{"formula": "Cd6S2Se3Te", "sg": "#157", "xc": "rSCAN", "effective mass of electrons [mₑ]": 0.11}
{"formula": "KNa4I5", "sg": "Immm", "case": "neutral I vacancy (site 2 of 3), 30-atom cell", "xc": "rSCAN", "computed largest E_g near the Fermi energy [eV]": 3.167, "computed energy gap between occupied and unoccupied states [eV]": 0.221}
{"formula": "NbRu5", "sg": "Cmmm", "xc": "PET-OMat-S (machine-learned potential)", "Hill-averaged shear modulus G_H [GPa]": 118.5, "modulus of elasticity (Hill average) [GPa]": 308.1, "Hill-averaged Poisson ratio": 0.300, "polycrystalline longitudinal sound velocity [km s⁻¹]": 6.044, "aggregate shear-wave velocity V_S [km s⁻¹]": 3.229, "Θ_D (elastic) [K]": 439.6}
{"formula": "CPdTa2", "sg": "#166", "case": "neutral interstitial N, 28-atom cell", "xc": "MS1", "DOS within ~0.4 eV of E_F [states/eV per atom]": 0.489}